First-principles data

PBEsol predicts that ferroelectric orthorhombic HfO₂ ((001) plane strained biaxially by +1.5%) has a calculated direct gap E_g,dir of 4.553 eV. When unstrained HfO2 (phase not stated) is measured, the smallest direct gap is 5.9 eV.
PBE+D3(BJ) predicts that GaBNP in P-6m2 (+2.4% uniaxial strain along [11-20]) has an elastic strain energy of 9.356 meV/atom and a uniaxial stress (tension positive) of 8.402 GPa.
PBE gives cubic BaCl₂ an isotropic Poisson ratio (VRH) of 0.325, a polycrystalline longitudinal sound velocity of 3.612 km s⁻¹, a shear sound speed (polycrystalline) of 1.841 km s⁻¹ and a Debye temperature (elastic) of 190.2 K.
PBEsol gives anatase-type ZrO₂ in No. 141 (uniaxial strain ε = -0.75% along [001]) a frequency of the lowest Γ-point optical mode (negative values denote imaginary frequencies) of 129.7 cm^-1, a one-third of the trace of the high-frequency dielectric tensor of 4.480, a directionally averaged long-wavelength refractive index of 2.117 and a birefringence n_∥ − n_⊥ relative to the optic axis of -0.047. In the lab, unstrained ZrO2 (phase not stated) shows an electronic permittivity of 4.8 (refractive index squared), a refractive index of 2.2 (average index) and a size of the birefringence of 0.07.
PET-MAD-S 1.6+D3(BJ) (machine-learned potential) predicts that rhombohedral TiSi₄C₅ in No. 160 has a bulk elastic modulus of 201 GPa.
PBE predicts that orthorhombic Sr₂ZrHfO₆ (strontium zirconium hafnium oxide) in No. 38 (pressurized to 4 GPa) (remark: doubtful) has a hole conductivity effective mass (directional harmonic mean) of 1.290 mₑ.
PBE predicts that monoclinic AuCu₂AsSe₃S in No. 8 (uniaxial strain ε = -3% along [001]) has a d_max from S to its first coordination shell of 2.440 Å and a mean strain normal to the load axis of 1.083 %.
SevenNet-l3i5 (machine-learned potential) predicts that cubic ZrC (zirconium carbide) in No. 225 (in the TiC lattice) has a Hill shear modulus of 260.2 GPa, an aggregate Young's modulus Y (VRH) of 679.4 GPa, a single-crystal elastic constant C11 of 1258 GPa, a single-crystal elastic constant C12 of 244.6 GPa, a single-crystal elastic constant C44 of 160.8 GPa and an isotropic Poisson ratio (VRH) of 0.306. When unstrained ZrC (B1, Fm-3m) is measured, the Young's modulus is 400 GPa. When unstrained ZrC (NaCl type, Fm-3m) is measured, the shear modulus is 165 GPa. When unstrained ZrC (cubic, Fm-3m) is measured, the Poisson's ratio is 0.196 (polycrystal, 293 K).
PBEsol predicts that Zr3Ge3N8 in R3 (+2% biaxial strain in the (0001) plane) has an elastic strain energy of 6.130 meV/atom and a direction-averaged in-plane stress σ_ip (positive for tension) of 3.495 GPa.
PBE predicts that trigonal As₂GaAlN₄ in No. 156 has a density of 4.159 g/cm3, a mean nearest-neighbor separation of 1.934 Å, a lattice parameter a of 3.135 Å, a unit cell dimension c of 14.19 Å and an avg. NN distance at the As site (4 neighbors) of 2.314 Å.
WC predicts that Ni has a net magnetization of 0.62 Bohr magnetons per atom. In the lab, Ni (Fm-3m) shows a saturation moment per atom of 0.6 μB (fcc).
LDA predicts that trigonal WVS₂Se₂ in No. 156 (under biaxial strain of +3% in the (0001) plane, other dimensions fixed) has an average DOS within approximately ±0.2 eV of the Fermi level of 0.419 states/eV per atom, a near-E_F spin polarization of -35.71 % and a maximum local spin moment of 0.560 Bohr magnetons.
PBEsol predicts that cubic Li-Hg compound Li₃Hg in No. 221 (in the Ag₃Hg lattice) has an average DOS within approximately ±0.2 eV of the Fermi level of 0.372 states/eV per atom, a Fermi velocity averaged over the Fermi surface of 8.154 10⁵ m/s, a Hill shear modulus of 12.86 GPa, an aggregate Young's modulus Y (VRH) of 32.72 GPa, a single-crystal elastic constant C11 of 32.27 GPa and a single-crystal elastic constant C12 of 19.71 GPa.
PBE predicts that orthorhombic Co₃NiSi₈ (cobalt nickel silicide) in No. 65 (uniaxial strain ε = +1% along [100]) has an average DOS within approximately ±0.4 eV of the Fermi level of 0.282 states/eV per atom, an elastic strain energy of 0.685 meV/atom and a uniaxial stress (tension positive) of 1.915 GPa.
MACE-MPA-0 (machine-learned potential) predicts that monoclinic Ta₃Nb₂C₅ (tantalum niobium carbide) in No. 12 ((001) plane strained biaxially by +2%) has an average volume per atom of 11.6 A^3/atom.
r2SCAN gives SnSi4Ge5 in I-4 (+2% uniaxial strain along [100], other dimensions held) a hole conductivity effective mass (directional harmonic mean) of 0.132 mₑ, an elastic strain energy of 3.729 meV/atom and a uniaxial stress (tension positive) of 2.777 GPa.